Formula, Symmetry, Case, Method, Remark, Result
β-silicon nitride, "P63/m, No. 176", "oxygen–vacancy defect pair (O_i–Va_Si), charge +3, C1 symmetry, local vibrational mode: the only one, mostly of atoms other than the defect's O", r2SCAN, -, "modal KE fraction (N neighbour, 1.39 Å from defect O) 0.58; fractional contribution of a nearby nitrogen atom to the kinetic energy of the mode (greater of 2 such contributions) 0.18; normalised kinetic energy distribution (KED) weight of the N atom contributing less to the mode out of 2 nearby 0.12"
aqueous cleavage of the Hf-O bond of Hf(OH)3-OTi(OH)3 (a cluster model of doped or mixed HfO2) by F⁻, -, "3 added explicit waters, c(etchant) = 1 mol/L, via initial addition of the new group to the metal", ωB97M-V/SMD//B3LYP-D4, "this method missed its lab check; includes the metal's uptake of water; the metal may hold too few waters; forms with a further bridge, which can be much lower, were left out", Gibbs free energy of the product complex relative to the separated reactants at 25 °C -44.0 kJ/mol
"aqueous Si–O scission in a SiF3-OSiH3 cluster used to model SiO2 (H2O as the attacking species, F⁻ as the assisting anion)", -, "3 extra explicit H2O, [etchant] = 1 M, associative pathway", r²SCAN-D4/SMD//B3LYP-D4, this method missed its lab check, "ΔG of adduct intermediate IM4 with respect to the separate reactants at 25 °C -19.7 kJ/mol; G(fifth intermediate, adduct) − G(separated reactants) at 25 °C 14.2 kJ/mol; TS6 Gibbs energy vs. free reactants (Si-O bond rupture, 25 °C) 16.5 kJ/mol; Gibbs free energy of the product complex relative to the separated reactants at 25 °C -15.0 kJ/mol"
amorphous TiO2 with 4.1 OH per nm², -, "reaction [C5H7O2]* + MoO2Cl2 → Cl* + [C5H7O2]MoO2Cl* at a full inhibitor layer of acetylacetone (enol) (bound by Hacac + OH* → C5H7O2* + H2O; 2.0 per nm²), less one molecule per cell,, 1.46 nm² cell, gas at 10 Pa", transition-state theory on r²SCAN+rVV10, not checked against measurements; one patch of a glass that a learned potential made; with estimated vibrations, "log₁₀ of the Arrhenius prefactor for the surface reaction starting from the adsorbed state, in s⁻¹, at 400 °C 13.2; log10(k/s⁻¹) from the adsorbed state at 400 °C 3.9"
clean (110) surface of RuAl, -, "N atom (in C4H12N2Si; bonded to 2 C and Si, and to Al of the surface) of reacted SiH2(NMe2)2 (split into C4H12N2Si (on Al and Ru) and 2 × H (on Ru)), adsorbed at a surface density of 1.00 × 10¹⁴ per cm²", r²SCAN+rVV10, other products may be lower, nitrogen–carbon bond length 1.47 Å; nitrogen–silicon bond length 1.83 Å; adsorbate–surface N–Al bond length 2.18 Å; z − z(top heavy atom of the adsorbate-free surface) 2.3 Å
Al7Au3Lu, "R-3c, No. 167", -, r2SCAN, -, hexagonal lattice constant a 8.018 Å; c-axis length of the hexagonal unit cell 20.892 Å
thermal atomic layer deposition of RuSi from sequential pulses of RuCl4 and then SiH3N(CH3)2 on the Ru/Si-terminated (110) surface of CsCl-type RuSi, -, "doses: 10 Pa for 2 s then 100 Pa for 10 s, with 5 s purges", a mean-field microkinetic model on rev-vdW-DF2 (worse than guessing on published processes), "this model missed its lab check; growth from the precursor alone may be false; some by-products' volatility is assumed; saturation is unsure, as dense layers rebuild the surface; self-limited growth, off the film's composition, with solid C favoured; the amount may depend on the film's assumed reach", net Ru GPC at 300 °C 9.0 atoms/nm²; net Si GPC at 300 °C 14 atoms/nm²
"amorphous MoO3 with an OH density of 4.1 nm⁻², as a model of native Mo oxide", -, "RuO4 adsorbed, cell footprint 1.46 nm²", r²SCAN+rVV10, not checked against measurements; one patch of a glass that a learned potential made, energy change on adsorption of the intact molecule (negative if bound) -0.59 eV
N(CH3)2 transfer from Al(N(CH3)2)3Cl* to the Al/Ni-terminated NiAl(110) surface to give Al(N(CH3)2)2Cl* and N(CH3)2*, -, -, optB88-vdW//rev-vdW-DF2, the same calculation in rev-vdW-DF2 missed its lab check, reaction barrier measured from the adsorbed reactant 0.22 eV
Nb(N(CH3)2)* on Si-terminated NbSi2(10-12), -, -, rev-vdW-DF2, -, "shortest Nb-Si distance (adsorbate Nb, surface Si) 2.58 Å; shortest adsorbate-surface Nb-Nb bond length 3.22 Å; internal Nb-N bond length of the adsorbate 1.98 Å; max. C-N bond length (adsorbate) 1.46 Å; internal Nb-C bond length of the adsorbate 2.73 Å"
CH3I* dissociation to CH3* + I* on the HfN(100) surface exposing both Hf and N, -, -, harmonic transition-state theory on RPBE//rev-vdW-DF2, "the program warned about an electronic state; no saddle, as the path falls straight to the products; a reactant or product has no intact minimum", log10 of the backward rate constant in site⁻¹ s⁻¹ at 300 °C and unit coverages -11.4
InGaZnO4 in the amorphous state, -, "Zn atom (neighbours O at 1.93, 2.06, 2.11 and 2.44 Å; H at 1.71 Å; nearest metal Zn at 2.72 Å; 1.71 Å from the defect) at an O vacancy holding two H (charge 0; as two H on metals; the missing O was bonded to 2 In, 1 Ga and 1 Zn; nearest metals Ga at 2.1 Å, In at 2.2 Å, Zn at 2.3 Å, In at 2.5 Å and Zn at 3.2 Å)", HSE06 on r²SCAN geometries, such values missed their lab check; a learned potential made the glass, C_Q (e²qQ/h) of ⁶⁷Zn -14.8 MHz; quadrupolar asymmetry 0.46